When NaSiH3 (R3m) is calculated with r2SCAN meta-GGA, the ρ_calc is 1.01 g cm⁻³, the energy above the convex hull of competing phases is 66 meV atom⁻¹ and the cohesive energy (E_coh) is 2.60 eV per atom.